DFT results

disilicon dinitride oxide (Cmc2_1, no. 36), defect pair of substitutional B on the Si site and an O-on-N antisite defect, net charge 0 e | r²SCAN | Bader charge of O (one atom 1.2 Å from the defect's centre): -1.62 e | Bader charge of O (one atom 1.9 Å from the defect's centre): -1.62 e | Bader charge of N (mean over 2 atoms 2.0 Å from the defect's centre): -2.27 e | Bader charge of Si (one atom 2.4 Å from the defect's centre): 3.16 e | Bader charge of Si (one atom 2.5 Å from the defect's centre): 3.16 e | Bader charge of Si (one atom 2.8 Å from the defect's centre): 3.12 e
ZrO2 (polar orthorhombic Pca2₁) doped with Mg on 3.12% of the cation sublattice and charge-balanced by vacancies on 1.56% of O sites, (001) growth plane, -1% biaxial strain, disorder represented by a single quasi-random Zr31MgO63 supercell | r2SCAN+rVV10 (remark: not checked against measurements) | mean static permittivity (at fixed strain): 24.1 | static permittivity normal to the film (at fixed strain): 27.1 | mean optical permittivity: 4.98 | static permittivity along the long axis a (at fixed strain): 20.4 | static permittivity along b (at fixed strain): 24.8 | static permittivity along the polar axis c (at fixed strain): 27.1
CH3C(CH)CH2 adsorbed on the nitrogen-terminated (10-11) face of epsilon-phase TaN | RPBE//rev-vdW-DF2 (remark: the same calculation in rev-vdW-DF2 missed its lab check) | formation energy (against CH4(g) and H2(g)): 3.59 eV
hydrogenated amorphous silicon nitride (a-SiN:H, 20 at.% H, Si44N62H26 supercell), reaction Si-H + HF → Si-F + H2 of one molecule with one Si-H bond, at one 1.47 Å bond picked as typical, with the attacked Si bonded to H at 1.47, N at 1.74, N at 1.75 and N at 1.77 Å, and the leaving H to 1 Si, before the molecule comes | r2SCAN+rVV10 (remark: the glass is a bond-switching model) | Bader charge of the attacked Si: 2.98 e | Bader charge of the leaving H: -0.66 e
gaseous B(allyl)Cl2, name: (allyl)dichloroborane | ωB97M-V without VV10//ωB97X-D3(BJ) | dipole moment: 1.13 D
α-cristobalite SiO2(101) with 4.9 single silanols per nm², etch step (*O)3SiF + HF(g) → (*O)2SiF2 + *OH (HF breaking the Si-O back bond, with a neighbouring group of the surface as the proton's relay), 1.63 nm² cell | transition-state theory on HSE06-D3(BJ)//r2SCAN+rVV10 (remark: r2SCAN+rVV10 missed its lab check on barriers) | log10 of the rate of crossing the barrier in s⁻¹ (from the gas at 1 Torr, per free site, 25 °C): -21.8 | log10 of the rate of crossing the barrier in s⁻¹ (from the gas at 1 Torr, per free site, 250 °C): -11.9 | log10 of the rate of crossing the barrier in s⁻¹ (from the gas at 1 Torr, per free site, 600 °C): -6.5 | log10 of the rate constant of crossing the barrier in s⁻¹ (from the adsorbed state, 25 °C): -21.3 | log10 of the rate constant of crossing the barrier in s⁻¹ (from the adsorbed state, 250 °C): -7.2 | log10 of the rate constant of crossing the barrier in s⁻¹ (from the adsorbed state, 600 °C): 0.3
amorphous Ga-Zn mixed oxide with a molar Ga-to-Zn ratio of 1:5, H atom (neighbours Zn at 1.70 Å (which has 3 O), Zn at 1.76 Å (3 O); nearest O at 2.80 and 2.83 Å) at interstitial H (charge -1; as H on metal; nearest metals Zn at 1.7 Å, Zn at 1.8 Å, Zn at 2.6 Å, Zn at 3.3 Å and Zn at 3.3 Å) | HSE06 on r2SCAN geometries (remark: such values missed their lab check, which had only other elements; a learned potential made the glass; usually not the lowest form at this charge) | quadrupole coupling C_Q of ²H: 0.070 MHz | field-gradient asymmetry η: 0.10
second transition state in the aqueous cleavage of the Si-O bond of Si(OH)2F-OSiH3 (a cluster model of SiO2) by OH⁻ with N(CH3)4⁺, 3 further explicit waters, etchant at 1 mol/L, its parts already together, associative path; at this point: Si-O breaks | B3LYP-D4/C-PCM | Si-O distance (bond to the leaving group): 2.346 Å | magnitude of the imaginary frequency: 141 cm-1
Si36N22C28H54 model of a-SiCN:H at 39 at% H, reaction Si-N + HCl → Si-Cl + H-N of one molecule with one Si-N bond, at one 1.77 Å bond picked for a low transition state, with the attacked Si bonded to 1 H, 1 N and 2 C, and the leaving N to 1 H and 2 Si at angles of 114° and 121° to the bond | rev-vdW-DF2 on r2SCAN+rVV10 geometries (remark: the same calculation in r2SCAN+rVV10 missed its lab check on reaction energies; the glass is a bond-switching model) | reaction energy (from the free gas and the empty glass, negative if favourable): -1.50 eV
gas-phase dissociative electron attachment e⁻ + FeCp(OH) → FeCp⁻ + OH | r2SCAN-D4//ωB97X-D3(BJ) (remark: not checked against measurements) | thermochemical threshold energy at 0 K: 3.63 eV
wurtzite GaN with Mg on 12.5% of the cation sites and compensating vacancies on 4.17% of the N sites, stress-free, one quasi-random Ga42Mg6N46 cell, single domain | PBEsol (remark: not checked against measurements; the gap is narrow, which makes responses unsure) | elastic constant C11: 283 GPa | elastic constant C12: 113 GPa | elastic constant C13: 88 GPa | elastic constant C33: 303 GPa | elastic constant C44: 74 GPa
gas-phase reaction AlClF2 → AlClF + F | PBE0-D3(BJ) (remark: not checked against measurements) | reaction enthalpy at 298 K: 615.3 kJ/mol | reaction entropy at 298 K and 1 bar: 143 J/(mol K)
dissociation of adsorbed TiCl3 into adsorbed TiCl2 and Cl on the Si-terminated (111) surface of C54-phase TiSi2 with 13.2 preadsorbed Si atoms per nm², in-plane cell area 1.36 nm² | r2SCAN+rVV10//rev-vdW-DF2 (remark: the same calculation in rev-vdW-DF2 missed its lab check on clean surfaces' barriers; the search may have missed a lower arrangement of the layer; the clean surface's value is doubtful) | energy of the transition state less that on the clean surface, both relative to the gas: 0.32 eV
the aqueous cleavage of the Si-O bond of Si(CH2SiH3)(OH)2-OSiH3 (a cluster model of a low-k film or a silane's monolayer) by H3PO4, 3 further explicit waters, etchant at 1 mol/L, associative path | ωB97M-V/C-PCM//B3LYP-D4 (remark: this method missed its lab check) | Gibbs energy barrier at 25 °C (largest rise from the reactants or any minimum reached first): 88.9 kJ/mol | log10 of the Eyring rate per bond in s⁻¹ (25 °C, 1 mol/L of etchant): -2.8
a-Al2O3 functionalized with OH at 7.2 groups/nm², surface Al atom (bonded to 6 O; 2.8 Å below the surface's top heavy atom) | r2SCAN+rVV10 (remark: one small patch, and a learned potential made the glass; the surface is metastable, as it has a lower form) | shortest bond length Al-O: 1.80 Å | longest bond length Al-O: 2.01 Å
Mo(110) (clean surface), C atom (in C8H13Pt; bonded to 3 H and Pt) of the adsorbed product of the step Pt(MeCp)Me3 → Pt(MeCp)Me2* + Me*, coverage 0.89 × 10¹⁴ cm⁻² | r2SCAN+rVV10 (remark: the product may have lower forms) | shortest bond length C-H: 1.09 Å | longest bond length C-H: 1.10 Å | bond length C-Pt: 2.11 Å | height above the adsorbate-free surface's top heavy atom: 4.2 Å